The (1 1 1) face of CsCl-type LiAg (No. 221) was studied in r²SCAN, where its WF equals 3.41 eV.
Within r2SCAN+rVV10, the (011̄3) face of ScTi₂N₂ (No. 164) is found to have a WF of 3.31 eV.
The (2 2 1) face of Zr₂NbSi₂ (No. 127) was studied in r²SCAN, where its WF equals 3.97 eV.
Within r²SCAN, the (101̄1) face of BaSn₃ (No. 194) is found to have a WF of 3.71 eV.
Within r²SCAN, the (011̄4) face of Ni₅Al₆ (No. 164) (spin polarization neglected) is found to have a WF of 4.74 eV.
The (1 1 1) face of CeB₄ (No. 127) was studied in GGA-PBEsol, where its WF equals 3.00 eV.
The (3 3 1) face of Zr₂IrZn (No. 225) was studied in r²SCAN, where its WF equals 3.83 eV.
Within r2SCAN+rVV10, the (1 0 1) face of BaGaBi₂ (No. 139) is found to have a WF of 3.86 eV.